{"formula": "β-Ga2O3", "sg": "No. 12", "case": "arsenic at the oxygen position (As_O), -1 charged defect at the triply coordinated O position with two Ga neighbors on tetrahedral sites, As shifts off-site during optimization", "xc": "PBEsol (partly with r2SCAN force constants) + T-matrix", "remark": "not checked against measurements; the defect's scattering is probably a little low; a charged defect's resonance can depend on the cell's size", "lowest resonant phonon-scattering frequency (sharp or broad, from the scattering phase shifts) [THz]": 2.4}
{"formula": "monoclinic HfO2", "case": "vacant oxygen site neighboring barium at the hafnium position (Va_O–Ba_Hf), charge -1, spin 1/2, on the O site with 3 Hf at a mean 2.08 Å, about C1 symmetry, nucleus: O with 3 Hf at 2.06 to 2.17 Å, 3.71 Å from the atom with the most spin", "xc": "HSE06", "isotropic ¹⁷O hyperfine coupling a [MHz]": -7.61, "axial ¹⁷O hyperfine coupling b (A∥ = a + 2b) [MHz]": -1.28, "quadrupole coupling eQVzz/h of ¹⁷O [MHz]": 1.79, "field-gradient asymmetry η": 0.47, "net spin on the atom (in its Voronoi cell) [electrons]": 0.035, "net s spin on the atom (in its PAW sphere) [electrons]": 0.001}
{"formula": "low-cristobalite SiO2(101) with 4.9 single silanol groups per square nanometre", "case": "reaction O-TaCl4* + AlEt3 → O-TaEtCl3* + AlEt2Cl (ligand swap with a co-reactant; following O-H* + TaCl5 → O-TaCl4* + HCl; the grafted Ta is bonded to one O and one OH of the surface), A = 1.63 nm² per surface cell", "xc": "r2SCAN+rVV10", "remark": "not checked against measurements", "adsorption energy before reaction (negative if bound) [eV]": -1.34, "reaction energy (from the separated reactants to the separated products) [eV]": -0.30, "reaction energy (from the separated reactants to the separated products, at the best site found) [eV]": -0.52, "reaction energy (from the separated reactants to the adsorbed products, before desorption) [eV]": -1.76, "desorption energy of the gaseous product [eV]": 1.46}
{"formula": "product complex of the gas-phase silylation Pt(acac)2 + SiHCl3 → Pt(SiCl3)(acac) + Hacac", "case": "singlet; Hacac: acetylacetone (enol), acac: acetylacetonate", "xc": "ωB97X-D3(BJ)", "entropy at 298 K and 1 bar relative to the separated reactants [J/(mol K)]": -151.0, "total Hirshfeld charge on the first reactant's atoms [e]": 0.13}
{"formula": "reaction Mo(CH2CHCH2)Cp(CO)2* + O* → Mo(CH2CHCH2)(CO)2* + cyclo[CH(O)CHCHCHCH]* on Mo(321) precovered with 10.8 O per nm²", "case": "in-plane cell area 1.67 nm²", "xc": "r2SCAN+rVV10//rev-vdW-DF2", "remark": "the same calculation in rev-vdW-DF2 missed its lab check on clean surfaces' barriers; an adsorbed state may be short-lived; it may split as it lands; the barrier may be far too high, as the path may not begin at the reactant's lowest pose; only an estimate, as no saddle converged", "activation barrier from the separately adsorbed reactants [eV]": 3.16}
{"formula": "a single Pd adatom at a B step (with a triangular microfacet) of Au(111)", "xc": "transition-state theory on PBEsol with r2SCAN+rVV10's prefactor", "remark": "the same calculation in r2SCAN+rVV10 missed its lab check on barriers; only a scale, as the barrier is under 3 kT", "rate per path of hopping on the terrace (250 °C) [s⁻¹]": 2.2e+11, "rate per path of hopping on the terrace (400 °C) [s⁻¹]": 3.7e+11}
{"formula": "clean (111) surface of iridium", "case": "band of the symmetric Ir-Al stretch of Al bonded to two C and three Ir (one mode per cell) at the reacting site before the step Cl* + AlMe2* → AlMe2Cl (earlier: AlMe2Cl monomer dissociates at its bond to Cl), in-plane cell area of 1.0 nm²", "xc": "r2SCAN+rVV10", "remark": "such values missed their lab check in r2SCAN+rVV10", "harmonic wavenumber [cm-1]": 307, "harmonic wavenumber with D in place of H [cm-1]": 291}
{"formula": "amorphous multicomponent oxide with In, Ga and Zn cations in a mole ratio of 10:1:1", "case": "In atom (bonded to 5 O; 3.65 Å from the defect) at interstitial H (charge +1; as a hydroxyl; nearest metals In at 2.8 Å, Zn at 2.8 Å, In at 2.9 Å, Ga at 3.4 Å and In at 3.7 Å)", "xc": "r²SCAN", "remark": "such values missed their lab check, which had only other elements; a learned potential made the glass; includes a lasting rearrangement of the glass", "quadrupole coupling C_Q of ¹¹⁵In [MHz]": -154, "field-gradient asymmetry η": 0.75}
{"formula": "wurtzite GaN", "sg": "No. 186", "case": "boron at the gallium position neighboring arsenic at the nitrogen position (B_Ga–As_N), charge +2, atom: B with 3 N at 1.53 to 1.55 Å and 1 As at 2.16 Å, part of the defect", "xc": "HSE06 ΔSCF on r2SCAN geometries", "remark": "such values missed their lab check, which had only other elements", "core-level B 1s binding-energy shift (relative to B on Ga's site at charge 0) [eV]": 0.55}
{"formula": "amorphous ternary oxide containing gallium and zinc in a mole ratio of 5 to 1", "case": "Ga atom (neighbours O at 1.87, 1.89, 1.99, 2.04 and 2.09 Å; nearest metal Ga at 2.80 Å; 2.22 Å from the defect) at an O vacancy holding two H (charge +1; as two H on metals; the missing O was bonded to 2 Ga and 1 Zn; nearest metals Ga at 1.8 Å, Ga at 2.2 Å, Zn at 2.3 Å, Ga at 2.9 Å and Ga at 3.2 Å)", "xc": "r²SCAN", "remark": "a learned potential made the glass; the structure isn't a minimum in HSE06; this form is never the stable one in HSE06", "net s spin on the atom (in its PAW sphere) [electrons]": -0.001, "net p spin on the atom (in its PAW sphere) [electrons]": 0.000, "net d spin on the atom (in its PAW sphere) [electrons]": 0.001}
{"formula": "gas-phase dissociative ionization e⁻ + TePhCl → TeCl + Ph⁺ + 2 e⁻", "xc": "r2SCAN-D4//ωB97X-D3(BJ)", "remark": "not checked against measurements", "thermochemical threshold energy at 0 K [eV]": 10.73}
{"formula": "4H-SiC", "sg": "P63mc", "case": "vanadium (V, which isn't a vacancy) on Si's site next to interstitial C, 4H polytype, charge 0, spin 1/2, on the quasi-cubic site of Si, about Cs symmetry, nucleus: Si with 4 C at 1.85 to 1.89 Å, 3.33 Å from the atom with the most spin, mean of 2 alike", "xc": "PBEsol on HSE06 geometries", "net spin on the atom (in its Voronoi cell) [electrons]": 0.039}